transition-state theory on optB88-vdW//r²SCAN+rVV10 run on clean (111) surface of copper, reaction Hf(NMe2)4 → Hf(NMe2)3* + NMe2* (Hf(NMe2)4 = tetrakis(dimethylamido)hafnium) at a full inhibitor layer of isopropanol (bound by iPrOH → C3H7O* + ½ H2; 3.4 per nm²), 10 Pa gas pressure, 1.48 nm² cell (remark: not checked against measurements; from a constrained structure, not a true saddle; the inhibitors move aside, over an unknown barrier; the product can fall back, so it assumes a further step that takes 1 s; with estimated vibrations) finished: log10(r_net / s⁻¹) per site at 150 °C, competing reactions neglected = -34.5, log10(r_net / s⁻¹) per site at 250 °C, competing reactions neglected = -31.5, log10(r_net / s⁻¹) per site at 350 °C, competing reactions neglected = -29.4
transition-state theory on r²SCAN+rVV10 run on clean (110) surface of tungsten, reaction [C6H5N]H* + Mo(NtBu)2(NMe2)2 → [C6H5N]Mo(NtBu)2(NMe2)* + HNMe2 (Mo(NtBu)2(NMe2)2 = bis(tert-butylimido)bis(dimethylamido)molybdenum) at a full inhibitor layer of aniline (bound by aniline → C6H6N* + ½ H2; 2.7 per nm²), less one molecule per cell,, 10 Pa gas pressure, 1.48 nm² cell (remark: not checked against measurements; with estimated vibrations) finished: log10(r_net / s⁻¹) per site at 150 °C, competing reactions neglected = -0.3, log10(r_net / s⁻¹) per site at 250 °C, competing reactions neglected = -1.5, log10(r_net / s⁻¹) per site at 350 °C, competing reactions neglected = -2.3
transition-state theory on rev-vdW-DF2//r²SCAN+rVV10 run on monoclinic HfO2(001) after amination to coverages of 3.8 nm⁻² bridging NH2 and 3.8 nm⁻² bridging OH, reaction O-H* + Hf(NMe2)4 → O-Hf(NMe2)3* + HNMe2 (Hf(NMe2)4 = tetrakis(dimethylamido)hafnium), 10 Pa gas pressure, 1.06 nm² cell (remark: this method missed its lab check on sticking probabilities; a lower path may exist; crowded by its periodic images; the slab has a lower form) finished: log10(r_net / s⁻¹) per site at 150 °C, competing reactions neglected = 2.6, log10(r_net / s⁻¹) per site at 250 °C, competing reactions neglected = 1.0, log10(r_net / s⁻¹) per site at 350 °C, competing reactions neglected = -0.1, log10(r_net / s⁻¹) per site at 450 °C, competing reactions neglected = -0.9
transition-state theory on ωB97M-V//r²SCAN+rVV10 run on amorphous SiO2 with 4.1 OH/nm², reaction O-H* + Mo(MeCp)(CO)2(NO) → O-Mo(CO)2(NO)* + MeCpH (Mo(MeCp)(CO)2(NO) = dicarbonyl(methylcyclopentadienyl)(nitrosyl)molybdenum) at a full inhibitor layer of acetic acid (bound by AcOH + OH* → C2H3O2* + H2O; 3.4 per nm²), 10 Pa gas pressure, 1.45 nm² cell (remark: not checked against measurements; one patch of a glass that a learned potential made; the slab has a lower form; with estimated vibrations) finished: log10(r_net / s⁻¹) per site at 150 °C, competing reactions neglected = -25.9, log10(r_net / s⁻¹) per site at 250 °C, competing reactions neglected = -21.2, log10(r_net / s⁻¹) per site at 350 °C, competing reactions neglected = -17.9
transition-state theory on optB88-vdW//r²SCAN+rVV10 run on clean (0001) surface of ruthenium, reaction Cu(hfac)2 → Cu(hfac)* + hfac* (Cu(hfac)2 = bis(hexafluoroacetylacetonato)copper) at a full inhibitor layer of aniline (bound by aniline → C6H6N* + ½ H2; 1.9 per nm²), 10 Pa gas pressure, 1.57 nm² cell (remark: not checked against measurements; from a constrained structure, not a true saddle; with estimated vibrations) finished: log10(r_net / s⁻¹) per site at 150 °C, competing reactions neglected = 4.1, log10(r_net / s⁻¹) per site at 250 °C, competing reactions neglected = 4.0, log10(r_net / s⁻¹) per site at 350 °C, competing reactions neglected = 4.0
transition-state theory on r²SCAN+rVV10 run on bare TiN(100), reaction Ru(EtCp)2 → C14H17Ru* + H* (by C-H scission, on the surface's metal atoms; Ru(EtCp)2 = bis(ethylcyclopentadienyl)ruthenium) at a full inhibitor layer of 1-octanethiol (bound by OctSH → C8H17S* + ½ H2; 5.6 per nm²), less one molecule per cell,, 1.78 nm² cell, gas at 10 Pa (remark: not checked against measurements; from a constrained structure, not a true saddle; the final products' energy is unknown; the reference layer relaxed to a lower form; with estimated vibrations) finished: log10(r_net / s⁻¹) per site at 150 °C, competing reactions neglected = -28.9, log10(r_net / s⁻¹) per site at 250 °C, competing reactions neglected = -23.6, log10(r_net / s⁻¹) per site at 350 °C, competing reactions neglected = -19.9